First-principles data

With rev-vdW-DF2 on r2SCAN+rVV10 geometries, we obtain for the reaction Ge-S + H2 → Ge-H + H-S of one molecule with one Ge-S bond in GeS2 glass (single site chosen for a low-energy product: bond length 2.14 Å, Ge under attack with 3 S neighbors, departing S with 2 Ge neighbors and a bond angle of 104°) (remark: the same calculation in r2SCAN+rVV10 missed its lab check on reaction energies; a learned potential made the glass; the attacked bond doesn't fully break) an overall reaction energy from the free gas molecule and guest-free glass to the product (negative if downhill) of -0.48 eV.
Calculations on HfO2 in the polar orthorhombic phase (space group Pca2_1, No. 29) with uncompensated V_O on 3.12% of O sites (Hf32O62 supercell of a (111) film at 0% biaxial strain, uniform switching path through Pbcm with oxygen crossing the cation planes) with GGA-PBEsol (remark: the same calculation in r2SCAN+rVV10 missed its lab check; real films switch at far lower fields) yield an intrinsic E_c from the steepest slope of the path (forward) of 16.9 MV/cm and an intrinsic switching field from the maximum slope of the energy path, backward of 16.9 MV/cm.
With PW6B95-D3(BJ)//ωB97X-D3(BJ), we obtain for the complex of Co(SiCl3)(CO)3 with SiCl3CH2CHCH2 resulting from gas-phase silyl group transfer between Co(CH2CHCH2)(CO)3 and Si2Cl6 (singlet state) (remark: not checked against measurements) a H − H(separated reactants) at 298 K of -93.6 kJ mol⁻¹.
Calculations on the band of the Ga-O stretch of O bonded to Ga and Si (mixed with the Si-O stretch of O bonded to Ga and Si; one mode per cell) at the reacting site before the step O-H* + O-SiH3* → (O)2SiH2* + H2 (earlier: SiH3(NiPr2) binds at O-H and loses NiPr2 as HNiPr2) on amorphous InGaZnO4 with 6.9 OH/nm² (1.2 nm² surface cell) with rev-vdW-DF2 (remark: not checked against measurements; one small patch, and a learned potential made the glass) yield an I_IR per cell (E ⊥ surface) of 2.4 km/mol.